First-principles data

| Formula | Space group | Method | Formation energy [eV/atom] |
|---|---|---|---|
| Ag2 Ba1 Br8 Np1 | P$\bar{1}$, #2 | r2SCAN+U | -1.43 |
| CaYCuAu | Amm2 | DFT (r2SCAN) | -0.52 |
| LiVMoO4Cl | P21/m | r2SCAN+U | -2.08 |
| Co2Ir3 | R-3m | DFT (r2SCAN) | 0.04 |
| Ca2 Ir1 Sr1 | Pnma, #62 | DFT (r2SCAN) | -0.26 |
| Cu2 F6 Ga1 | Pnnm, #58 | r2SCAN+U | -2.16 |
| Ni17 Zr2 | R$\bar{3}$m, #166 | DFT (r2SCAN) | -0.15 |
| Hg1 I6 Pd1 Rb2 | I4/mmm, #139 | r2SCAN+rVV10 | -0.84 |
| ZrSnSe3S | Pmn21 | r2SCAN+rVV10 | -0.99 |
| Zr5GaSn3 | P63/mcm | DFT (r2SCAN) | -0.72 |
| Al3 Ba1 Zn3 | P2$_{1}$/m, #11 | DFT (r2SCAN) | -0.16 |
| Ga3 Y1 Zn1 | I4mm, #107 | DFT (r2SCAN) | -0.46 |
| LaHoH2I4 | P-6m2 | r2SCAN+rVV10 | -1.43 |
| Ba1 Mg1 Sb2 | I4/mmm, #139 | r2SCAN+rVV10 | -0.93 |
| O8 Tl1 V2 Y1 | I$\bar{4}$m2, #119 | DFT (r2SCAN) | -2.52 |
| Nb8 Pd1 | I4/mmm, #139 | DFT (r2SCAN) | -0.09 |